trigonal diniobium carbide in P$\bar{3}$m1, +2.4% biaxial strain in the (10-10) plane | HSE06 (remark: without LO-TO splitting) | ω$_{max}$(Γ) 654 1/cm
trigonal RbHgScF$_{6}$ in P312 | r2SCAN (remark: without LO-TO splitting) | ω$_{max}$(Γ) 479 1/cm